Within PBEsol ΔSCF on r2SCAN geometries, Mg on Hf's site next to Y on Zr's site in HfZrO4 [Pc] (polar orthorhombic phase, Hf and Zr in alternate (001) planes, charge -1, atom: Mg with 6 O at 1.99 to 2.22 Å, part of the defect) (remark: such values missed their lab check, which had only other elements; the frozen core may make Mg's shifts 10 to 20% too large) is found to have a core-level Mg 2p binding-energy shift (relative to Mg on Hf's site at charge -2) of 0.14 eV.
A vanadium atom occupying a Mg lattice site in magnesium oxide (charge +3, atom: Mg with 6 O at 2.04 to 2.16 Å, 3.0 Å from the defect) was studied in r2SCAN ΔSCF (remark: such values missed their lab check, which had only other elements; the frozen core may make Mg's shifts 10 to 20% too large), where its core-level Mg 2p binding-energy shift (relative to the perfect crystal) equals 1.21 eV, its initial-state part of the Mg 2p shift (relative to the perfect crystal) equals 1.26 eV and its final-state (screening) part of the Mg 2p shift (relative to the perfect crystal) equals -0.05 eV.
A Mg atom occupying a Si lattice site paired with Si on the N site (MgSi–SiN) in beta-silicon nitride [P6₃/m] (charge -1, on the N site with 3 Si at 1.73 Å, atom: Mg with 4 N at 1.92 to 2.50 Å and 1 Si at 2.50 Å, part of the defect) was studied in HSE06 ΔSCF on r2SCAN geometries (remark: such values missed their lab check, which had only other elements; the frozen core may make Mg's shifts 10 to 20% too large), where its core-level Mg 2p binding-energy shift (relative to Mg on Si's site at charge -2) equals 1.19 eV.